Computed values

At the PBEsol ΔSCF on r2SCAN+rVV10 geometries level, a surface Hf atom (bonded to 6 O, and to O of the adsorbate; 1.5 Å below the adsorbate-free surface's top heavy atom; one of 2 alike) beside the adsorbed product of the step O-H* + Hf(OtBu)4 → O-Hf(OtBu)3* + tBuOH on hydroxylated (-111) surface of monoclinic HfO$_{2}$ with 2.3 terminal and 2.3 bridging OH groups per nm² (coverage 0.76 × 10¹⁴ cm⁻²) (remark: its lab check passed, but had no case like this; its calibration, in a metal, may not carry over; the product may have lower forms; less sure for a transition metal in a compound) shows a Hf 4f7/2 core ionization energy (relative to the vacuum level of the surface with no adsorbate, calibrated using one experimental peak) of 21.16 eV. At the HSE06 ΔSCF on r2SCAN+rVV10 geometries level, a Hf atom (bonded to 4 Br, and to 2 O of the surface) of intact adsorbed HfBr4 on OH-terminated amorphous SiO$_{2}$ (4.1 OH nm⁻²) (coverage 0.69 × 10¹⁴ cm⁻²) (remark: its lab check passed, but had no case like this; one small patch, and a learned potential made the glass; the surface is metastable, as it has a lower form; its calibration, in a metal, may not carry over; less sure for a transition metal in a compound) shows a Hf 4f7/2 core ionization energy (relative to the vacuum level of the surface with no adsorbate, calibrated using one experimental peak) of 22.92 eV.